Calculations on the (0001) face of trigonal Co$_2$Si$_3$ (space group P$\bar{3}$m1) (4.6 Å thick film) with PBEsol+SOC (remark: doubtful: a missing or small moment may come from starting with too little spin, or none) yield a density of states within about 0.2 eV of the Fermi level of 0.698 states/eV per atom.
With rev-vdW-DF2, we obtain for a sheet of rhombohedral CuO$_2$ (copper peroxide) (space group R$\bar{3}$m) (N = 4 layers) a density of states within about 0.2 eV of the Fermi level of 1.077 states/eV per atom.
With r²SCAN+SOC, we obtain for orthorhombic CaLaIrCu (space group Amm2) a density of states within about 0.2 eV of the Fermi level of 0.550 states/eV per atom and a mean Fermi velocity of 3.986 10⁵ m/s.
With HSE12s, we obtain for a (10-10) film of Ta$_2$W$_9$Mo (slab thickness ca. 8 Å, Miller indices {211} in the underlying cubic lattice, Co substitution at the outermost W positions) a density of states within about 0.2 eV of the Fermi level of 0.442 states/eV per atom, a spin polarisation near the Fermi level of 4.72 % and a largest spin moment on one atom of 2.453 μB.